Computed values

Q: What does ωB97M-V//ωB97X-D3(BJ) give for the gas-phase abstraction CuI + H → Cu + HI (remark: this method missed its lab check on transition metals' reaction enthalpies)?
A: The reaction enthalpy at 298 K is -19.5 kJ/mol, the Gibbs energy of reaction at 100 °C and 1 bar is -20.3 kJ/mol, the Gibbs energy of reaction at 200 °C and 1 bar is -20.3 kJ/mol, the Gibbs energy of reaction at 300 °C and 1 bar is -20.1 kJ/mol and the Gibbs energy of reaction at 400 °C and 1 bar is -19.9 kJ/mol.

Q: What does PBE0-D3(BJ) give for the gas-phase reaction AsBr3 + H2O → AsBr2(OH) + HBr (remark: not checked against measurements)?
A: The reaction enthalpy at 298 K is 37.0 kJ/mol and the reaction entropy at 298 K and 1 bar is 6 J/(mol K).

Task: estimate the PBE0-D3(BJ) result for the gas-phase reaction Sc(OEt)3 → Sc(OH)(OEt)2 + C2H4 (remark: not checked against measurements).
Answer: reaction enthalpy at 298 K 74.4 kJ/mol and reaction entropy at 298 K and 1 bar 161 J/(mol K)

Task: estimate the PBE0-D3(BJ)//ωB97X-D3(BJ) result for the gas-phase abstraction SiH(CH3)3 + H → SiH(CH2)(CH3)2 + H2.
Answer: reaction enthalpy at 298 K -4.1 kJ/mol

Task: estimate the PBE0-D3(BJ) result for the gas-phase reaction Al(CH3CH(CH2)CH3)2F → Al(CH3CH(CH2)CH3)(CH3)F + CH3CHCH2 (remark: not checked against measurements).
Answer: reaction enthalpy at 298 K 87.9 kJ/mol and reaction entropy at 298 K and 1 bar 188 J/(mol K)

Task: estimate the r²SCAN-D4//PBE0-D3(BJ) result for the gas-phase reaction Ge(OEt)4 → GeH(OEt)3 + MeCHO (remark: not checked against measurements).
Answer: reaction enthalpy at 298 K 110.1 kJ/mol

Task: estimate the optB88-vdW//PBE0-D3(BJ) result for the gas-phase reaction BH2Br → BH + HBr (remark: not checked against measurements).
Answer: reaction enthalpy at 298 K 438.1 kJ/mol

Task: estimate the RPBE//PBE0-D3(BJ) result for the gas-phase reaction Al(iPr-amd)(CH3)2 → Al(CH3)3 + CH3CH(CH3)NCNCH(CH3)CH3 (iPr-amd: N,N'-diisopropylacetamidinate) (remark: not checked against measurements).
Answer: reaction enthalpy at 298 K 185.7 kJ/mol

Q: What does CCSD(T)//PBE0-D3(BJ) give for the gas-phase reaction Rh(EtCp)(cod) + NH3 → Rh(NH2)(cod) + EtCpH (cod: 1,5-cyclooctadiene) (remark: not checked against measurements)?
A: The reaction enthalpy at 298 K is 225.7 kJ/mol.

Task: estimate the ωB97M-V//ωB97X-D3(BJ) result for the TiCl₂ + HCl abstraction channel of the gas-phase H + TiCl₃ reaction (remark: this method missed its lab check on transition metals' reaction enthalpies).
Answer: reaction enthalpy at 298 K -9.9 kJ/mol, Gibbs energy of reaction at 100 °C and 1 bar -22.3 kJ/mol, Gibbs energy of reaction at 200 °C and 1 bar -25.2 kJ/mol, Gibbs energy of reaction at 300 °C and 1 bar -27.8 kJ/mol and Gibbs energy of reaction at 400 °C and 1 bar -30.2 kJ/mol

Task: estimate the optB88-vdW//PBE0-D3(BJ) result for the gas-phase reaction Ni(CO)4 → Ni(CO)3 + CO (remark: the same calculation in ωB97M-V missed its lab check).
Answer: reaction enthalpy at 298 K 116.4 kJ/mol

Q: What does optB88-vdW//PBE0-D3(BJ) give for the gas-phase reaction CH2CHCHCO → CH2CHCH + CO (remark: not checked against measurements; a species has a lower, rearranged form)?
A: The reaction enthalpy at 298 K is 293.8 kJ/mol.

Task: estimate the PBE0-D3(BJ) result for the gas-phase reaction Ir(iPr-amd)(C2H4)2 + H2 → IrH(C2H4)2 + HiPr-amd (iPr-amd: N,N'-diisopropylacetamidinato) (remark: not checked against measurements).
Answer: reaction enthalpy at 298 K 100.2 kJ/mol and reaction entropy at 298 K and 1 bar 106 J/(mol K)

Q: What does ωB97M-V//PBE0-D3(BJ) give for the gas-phase reaction AlCl2(NHMe) → AlHCl2 + HN=CH2 (remark: not checked against measurements)?
A: The reaction enthalpy at 298 K is 197.6 kJ/mol, the Gibbs energy of reaction at 298 K and 1 bar is 151 kJ/mol, the Gibbs energy of reaction at 500 K and 1 bar is 119 kJ/mol and the Gibbs energy of reaction at 700 K and 1 bar is 88 kJ/mol.

Q: What does r²SCAN-D4//ωB97X-D3(BJ) give for the gas-phase oxidative addition IrCp(CO) + HCl → IrHCpCl(CO) (remark: the same calculation in ωB97M-V missed its lab check on transition metals' reaction enthalpies; strong spin-orbit coupling is left out)?
A: The reaction enthalpy at 298 K is -230.3 kJ/mol.

Task: estimate the r²SCAN-D4//ωB97X-D3(BJ) result for the gas-phase abstraction Ru(CH2CHCHCH2)(PhEt) + CH3 → Ru(cyclo[C(CHCH3)CHCHCHCHCH])(CH2CHCHCH2) + CH4 (PhEt: ethylbenzene) (remark: the same calculation in ωB97M-V missed its lab check on transition metals' reaction enthalpies).
Answer: reaction enthalpy at 298 K -70.5 kJ/mol

Task: estimate the PW6B95-D3(BJ)//ωB97X-D3(BJ) result for the gas-phase protolysis MoCp(CO)2(NO) + CH3OH → Mo(CH3O)(CO)2(NO) + CpH (remark: the same calculation in ωB97M-V missed its lab check on transition metals' reaction enthalpies).
Answer: reaction enthalpy at 298 K 139.4 kJ/mol

Q: What does CCSD(T)//PBE0-D3(BJ) give for the gas-phase reaction AlEt3 → AlHEt2 + C2H4 (remark: not checked against measurements)?
A: The reaction enthalpy at 298 K is 115.3 kJ/mol.

Task: estimate the ωB97M(2)//PBE0-D3(BJ) result for the gas-phase reaction Ru(acac)2(CO)2 → Ru(acac)2(CO) + CO (acac: acetylacetonate) (remark: the same calculation in ωB97M-V missed its lab check).
Answer: reaction enthalpy at 298 K 173.2 kJ/mol

Task: estimate the CCSD(T)//ωB97X-D3(BJ) result for the gas-phase proton-transfer reaction TiF₄ + HCOOH → Ti(HCOO)F₃ + HF (remark: the same calculation in ωB97M-V missed its lab check on transition metals' reaction enthalpies).
Answer: reaction enthalpy at 298 K 24.5 kJ/mol

Q: What does r²SCAN-D4//ωB97X-D3(BJ) give for the gas-phase reaction Mo(MeCp)(CO)(NO) + HOSiH2OSiH2OH → MoH(OSiH2OSiH2OH)(MeCp)(CO)(NO) (second reactant: a molecular model of a pair of neighbouring silanols; surface modeled: silica) (remark: not checked against measurements)?
A: The reaction enthalpy at 298 K is -142.8 kJ/mol.

Task: estimate the PBE0-D3(BJ) result for the gas-phase reaction NbEt5 + H2O → NbEt4(OH) + C2H6 (remark: not checked against measurements).
Answer: reaction enthalpy at 298 K -156.8 kJ/mol and reaction entropy at 298 K and 1 bar 34 J/(mol K)

Task: estimate the CCSD(T)//PBE0-D3(BJ) result for the gas-phase reaction SiMeCl3 + HF → SiFCl3 + CH4.
Answer: reaction enthalpy at 298 K -122.6 kJ/mol

Q: What does PW6B95-D3(BJ)//ωB97X-D3(BJ) give for the gas-phase formation of RhH(CH₂CHCH₂)₂ and CH₂CHCH₂SiH₂SiH₃ from Rh(CH₂CHCH₂)₃ and Si₂H₆ via ligand exchange (remark: not checked against measurements)?
A: The reaction enthalpy at 298 K is 26.5 kJ/mol.

Task: estimate the ωB97M(2)//PBE0-D3(BJ) result for the gas-phase reaction Ti(OtBu)4 → Ti(OH)(OtBu)3 + Me2C=CH2 (remark: not checked against measurements).
Answer: reaction enthalpy at 298 K 81.8 kJ/mol

Q: What does r²SCAN-D4//ωB97X-D3(BJ) give for the gas-phase reaction HfCpCl3 + cyclo[NHSiH2NHSiH2] → Hf(cyclo[NSiH2NHSiH2])Cl3 + CpH (second reactant: a molecular model of a silazane ring of two Si; surface modeled: silicon nitride) (remark: not checked against measurements; a structure keeps a stray imaginary mode)?
A: The reaction enthalpy at 298 K is 58.9 kJ/mol.

Task: estimate the PW6B95-D3(BJ)//ωB97X-D3(BJ) result for the gas-phase insertion Si(CH3)4 + SiH2 → CH3SiH2Si(CH3)2CH3.
Answer: reaction enthalpy at 298 K -221.4 kJ/mol

Q: What does PBE0-D3(BJ)//ωB97X-D3(BJ) give for the bimolecular gas-phase addition step H₂O + MoO₂F₂ → MoO(OH)₂F₂ (remark: not checked against measurements)?
A: The reaction enthalpy at 298 K is -17.2 kJ/mol.

Task: estimate the ωB97M-V//PBE0-D3(BJ) result for the gas-phase reaction SbH2(NMe2) → SbH3 + MeN=CH2 (remark: not checked against measurements).
Answer: reaction enthalpy at 298 K 70.9 kJ/mol, Gibbs energy of reaction at 298 K and 1 bar 27 kJ/mol, Gibbs energy of reaction at 500 K and 1 bar -3 kJ/mol and Gibbs energy of reaction at 700 K and 1 bar -32 kJ/mol

Task: estimate the CCSD(T)//PBE0-D3(BJ) result for the gas-phase reaction cyclo[C(CH3)CH2CH2CHCHCH] → cyclo[C(CH3)CHCH2CHCHCH] + H (remark: not checked against measurements).
Answer: reaction enthalpy at 298 K 322.3 kJ/mol

Task: estimate the ωB97M-V//PBE0-D3(BJ) result for the gas-phase reaction Al(N(CH3)2)2(CH3) → Al(N(CH3)2)(CH3) + N(CH3)2 (remark: not checked against measurements).
Answer: reaction enthalpy at 298 K 391.1 kJ/mol

Q: What does PW6B95-D3(BJ)//ωB97X-D3(BJ) give for the gas-phase protolysis MoCl4 + CH3CH(CH3)OH → Mo(CH3CH(CH3)O)Cl3 + HCl (remark: the same calculation in ωB97M-V missed its lab check on transition metals' reaction enthalpies)?
A: The reaction enthalpy at 298 K is 5.3 kJ/mol.